Simulation summary

Calculations on an O vacancy close to the o-Hf$_{0.5}$Zr$_{0.5}$O$_2$(100)/a-SiO$_2$ heterointerface (1.8 Å from interface 2 on the o-Hf$_{0.5}$Zr$_{0.5}$O$_2$ side, site with 1 Hf and 2 Zr neighbours) with HSE (remark: one site in one model; not converged with the cell's size; this method missed its lab check; includes rebonding) yield a vertical level above valence band of orthorhombic Hf0.5Zr0.5O2 (charge +2 to +1) of 5.41 eV, a Franck-Condon relaxation energy in charge state +1 after the vertical transition from +2 of 1.62 eV, a vertical level above valence band of orthorhombic Hf0.5Zr0.5O2 (charge +1 to +2) of 2.26 eV, a Franck-Condon relaxation energy in charge state +2 after the vertical transition from +1 of 1.53 eV and a configuration-coordinate difference ΔQ between the +2 and +1 charge states of 8.4 amu^½ Å.